{"formula": "Mg2CdZn3Te6", "sg": "P3m1", "case": "+2.4% biaxial strain in the (0001) plane", "xc": "DFT (PBEsol)", "remark": "doubtful", "mean electronic dielectric constant ε∞": 7.872, "n_avg (long-wavelength limit, mean over directions)": 2.806}